Calculated properties

Q: What does r2SCAN+rVV10 shifted to the HSE06 gap give for SrGeSe<sub>3</sub> (C2/m)?
A: The refractive index (589 nm, 21° from c) is 2.66, the refractive index along the b axis at 589 nm is 2.85 and the principal refractive index at 589 nm (23° from a) is 3.03.

Q: What does r2SCAN shifted to the HSE06 gap give for Ba<sub>2</sub>AuInO<sub>4</sub> (P4/mmm)?
A: The index of refraction at 589 nm for light polarized perpendicular to the c-axis is 2.10 and the refractive index for 589 nm light polarised parallel to the c-axis is 2.22.

Q: What does r2SCAN shifted to the HSE06 gap give for Cs<sub>4</sub>(HSeO<sub>4</sub>)(HSO<sub>4</sub>)<sub>3</sub> (P1)?
A: The principal refractive index at 589 nm (55° from a) is 1.54, the RI at 589 nm (close to the ab-plane normal) is 1.56 and the principal refractive index at 589 nm (35° from a) is 1.58.

Q: What does r2SCAN+rVV10 shifted to the HSE06 gap give for NaSr2CeS4 (P2/m)?
A: The principal refractive index at 589 nm (43° from a) is 2.05, the refractive index along the b axis at 589 nm is 2.07 and the refractive index (589 nm, 24° from c) is 2.12.

Q: What does r2SCAN shifted to the HSE06 gap give for CsRbAu<sub>2</sub> (Amm2)?
A: The refractive index n along [100] at λ = 589 nm is 3.28, the refractive index along the b axis at 589 nm is 2.67 and the refractive index for 589 nm light polarised parallel to the c-axis is 2.53.

Q: What does r2SCAN+rVV10 shifted to the HSE06 gap give for Ta<sub>2</sub>W<sub>2</sub>O<sub>11</sub> (R-3m)?
A: The index of refraction at 589 nm for light polarized perpendicular to the c-axis is 2.05 and the refractive index for 589 nm light polarised parallel to the c-axis is 2.08.

Q: What does r2SCAN+U+rVV10 shifted to the HSE06 gap give for (NH<sub>4</sub>)<sub>2</sub>Mn(SO<sub>4</sub>)F<sub>3</sub> (P2<sub>1</sub>/c)?
A: The principal refractive index at 589 nm (28° from a) is 1.52, the refractive index (589 nm, 30° from c) is 1.56 and the refractive index along the b axis at 589 nm is 1.58.

Task: estimate the r2SCAN shifted to the HSE06 gap result for KZn(HPO4)(H2PO4)·H2O (P-1).
Answer: principal refractive index at 589 nm (38° from a) 1.52, refractive index at 589 nm for light polarized at 24° to b 1.54 and refractive index (589 nm, 58° from c) 1.54

Task: estimate the r2SCAN+rVV10 shifted to the HSE06 gap result for C13H11N3O2 (P-1).
Answer: principal refractive index at 589 nm (30° from a) 1.53, refractive index n along b* at 589 nm 2.08 and refractive index (589 nm, 44° from c) 2.30

Q: What does r2SCAN shifted to the HSE06 gap+SOC give for β-uranyl hydroxide?
A: The refractive index n along [100] at λ = 589 nm is 1.80, the refractive index along the b axis at 589 nm is 1.77 and the refractive index for 589 nm light polarised parallel to the c-axis is 1.94.
Experimentally, UO2(OH)2 (Pbca) has a refractive index of 1.745 (β, at 589 nm, middle principal value) and a refractive index of 1.735 (β, at 589 nm, least principal value).

Q: What does r2SCAN+U shifted to the HSE06 gap give for LiGe<sub>2</sub>MoO<sub>6</sub> (C2/c)?
A: The principal refractive index at 589 nm (12° from a) is 1.95, the refractive index (589 nm, 26° from c) is 1.98 and the refractive index along the b axis at 589 nm is 1.99.

Q: What does r2SCAN shifted to the HSE06 gap give for MgCuO2 (Cmme, No. 67)?
A: The refractive index n along [100] at λ = 589 nm is 2.61, the refractive index along the b axis at 589 nm is 3.03 and the refractive index for 589 nm light polarised parallel to the c-axis is 2.47.